Simulation summary

Task: estimate the r2SCAN+rVV10//rev-vdW-DF2 result for the reaction CH4* → CH3* + H* on Si-terminated NiSi2(111) precovered with 5.2 CH3 per nm² (in-plane cell area 1.15 nm²) (remark: not checked against measurements).
Answer: reaction energy (each species adsorbed separately) -0.29 eV